At the r²SCAN level, CuTb₂Ge₄O₁₂ (space group P-1, #2) (remark: 4f moments left out; the magnetic order is undecided) shows a magnetic moment per atom of 0.0 μB/atom.